DFT results

Q: What does r2SCAN meta-GGA give for Hf substituting for Zr in amorphous Cu$_{50}$Zr$_{50}$ (mean over sites) (remark: this method missed its lab check; a learned potential made the glass; only 1 site gave a value; sites were chosen for an easy hop of the host's atom)?
A: The activation energy of the vacancy hop relative to that of Zr itself (difference in barriers minus vacancy binding) is 0.25 eV.